Simulation summary

Ru substituting for Si at the (131) twin boundary in C54 TiSi$_2$, areal solute density 1.37 atoms/nm², lattice parameters ordered a < b < c
functional: DFT-PBEsol
remark: not checked against measurements
segregation energy from the same sort of site in bulk TiSi$_2$ (negative if bound) at the most stable site: -1.42 eV